Simulation summary

* the reaction CH3CH2I* → C2H5* + I* on Ru(0001) precovered with 2.5 acac per nm², 1.59 nm² cell, acac: acetylacetonate: optB88-vdW//rev-vdW-DF2 (remark: not checked against measurements) reaction energy relative to isolated adsorbed species, without coadsorbate interactions -1.07 eV
* amorphous mixed oxide of indium, gallium and zinc in the atomic proportions 3:1:1, 13 O atoms (those within 4 Å of the defect) at an O vacancy (charge 0; the missing O was bonded to 2 In and 2 Zn; nearest metals Zn at 1.4 Å, Zn at 1.5 Å, In at 2.4 Å, In at 2.6 Å and Zn at 3.6 Å): DFT-r2SCAN (remark: not checked against measurements; a learned potential made the glass) average O 1s XPS binding-energy shift (initial-state approximation, referenced to the same atoms without the defect) 0.04 eV
* SiO2/strained-Si0.75Ge0.25(110) (in-plane lattice constant of Si), Si atom (bonded to 1 F at 1.61 Å, 2 Si at 2.34 to 2.35 Å and 1 Ge at 2.35 Å; bonded to the added F; 0.9 Å into the Si0.75Ge0.25 from the interface) at a Si dangling bond (backed by two Si and one Ge) with added F (charge 0; 0.3 Å into the Si0.75Ge0.25 from the interface) in a stack: PBEsol ΔSCF on HSE06 geometries (remark: atoms' shifts narrowly missed their lab check; one small model of the interface; the frozen core made Si's shifts 12% too large in test molecules) Si 2p binding energy shift with respect to the same atom without the defect 0.93 eV, initial-state component of the Si 2p CLS vs. the same atom in the defect-free cell 0.83 eV, core-hole screening contribution to the Si 2p shift with respect to the same atom in the absence of the defect 0.10 eV
* F at the Σ5 (001) twist grain boundary in fcc Cu, one solute atom per 0.64 nm²: DFT-r2SCAN (remark: not checked against measurements) free-surface segregation energy, ΔE_seg^FS, relative to substitutional solute in bulk Cu, with the solute where cleavage leaves it (negative = segregation favored) -2.22 eV
* rhombohedral AlLaO3 [R-3c], F_i center, in the lowest form on its migration path: DFT-r2SCAN (remark: rough, as the host's stress is far from linear; depends on the cell's size; a rival form or path lies close; not checked against measurements) relaxation volume for q = +1, EF at the VBM 13.8 Å3, V_rel (q = +1, EF = CBM) 12.8 Å3
* the reaction MoO2(acac)2* → MoO2(CH3C(O)CHC(CH2)O)(acac)* + H* on Mo(321) precovered with 7.8 H per nm², 1.67 nm² cell, acac: acetylacetonate: rev-vdW-DF2 (remark: the barrier may be far too high, as the path may not begin at the reactant's lowest pose; further bonds break past the saddle) length of the breaking C-H bond in the transition state 1.47 angstrom, rigid-slab imaginary frequency at the first-order saddle point, given as a positive number 903 cm-1, transition-state net Bader charge of the adsorbate -3.20 e, ZPE difference between transition state and initial state -0.13 eV
* hafnon (HfO4Si), N_O–N_O pair, charge +1, spin 1/2, about C1 symmetry, nucleus: Hf with 6 O at 2.04 to 2.40 Å and 2 N at 2.14 to 2.25 Å, 2.14 Å from the atom with the most spin: PBEsol on HSE06 geometries (remark: a lower, rearranged state exists; the isotropic part lacks core polarization) ¹⁷⁷Hf isotropic hyperfine parameter a_iso -10.3 MHz, ¹⁷⁷Hf anisotropic hyperfine parameter b (A∥ = a + 2b) 2.78 MHz
* amorphous In-Ga oxide (In:Ga = 2:1), In atom (bonded to 5 O and 1 H; to 5 O without the defect; 2.09 Å from the defect) at interstitial H (charge -1; as H on metal; nearest metals Ga at 1.6 Å, In at 2.1 Å, Ga at 3.0 Å, Ga at 3.1 Å and Ga at 3.4 Å): HSE06 on r²SCAN geometries (remark: such values missed their lab check, which had only other elements; a learned potential made the glass; usually not the lowest form at this charge) indium-115 quadrupolar coupling C_Q -237 MHz